r²SCAN+rVV10 on r²SCAN geometries gives Ta_i in a-SiN:H ([H] = 20 at.%) (charge 0, mean over cells' lowest sites) (remark: not checked against measurements; the glass is a bond-switching model; the glass settled further in some cells) a solution energy (against bulk Ta) of 1.62 eV and a solution energy (against a free Ta atom) of -6.68 eV.